Simulation summary

Al9Co2Sr (P6/mmm) by DFT (r2SCAN) → E_f -0.40 eV per atom
CoTe2V (P-3m1) by DFT (r2SCAN) → E_f -0.31 eV per atom
As4Ge2PtSn (I-42m) by HSE06+D3 → E_f 0.01 eV per atom
Cu2Lu5Pd2 (I4/mmm) by DFT (r2SCAN) → E_f -0.51 eV per atom
Mg3PoSi (R-3m) by r2SCAN+rVV10 → E_f -0.39 eV per atom
Al2O6SrTh (Fm-3m) by DFT (r2SCAN) → E_f -3.51 eV per atom
tetragonal zircon bismuth vanadate by DFT (r2SCAN) → E_f -2.12 eV per atom
Cu2HgSnTe3S (Cm) by r2SCAN+rVV10 → E_f -0.20 eV per atom
RbSiH2F3 (R3m) by r2SCAN+rVV10 → E_f -2.19 eV per atom
ISSbSnTe (R-3m) by r2SCAN+rVV10 → E_f -0.33 eV per atom
ZnSiSb2 (I-42d) by DFT (r2SCAN) → E_f -0.03 eV per atom
Cu4Pd12S4Se3 (I-43m) by DFT (r2SCAN) → E_f -0.28 eV per atom
delta-LiO5V2 (Cmcm) by DFT (r2SCAN) → E_f -2.56 eV per atom
niobium-germanium (P4_2/n) by DFT (r2SCAN) → E_f -0.38 eV per atom
K8OSe3 (Pm-3m) by hybrid DFT (HSE06) → E_f -1.09 eV per atom
HgZn4BeTe6 (Cm) by r2SCAN+rVV10 → E_f -0.44 eV per atom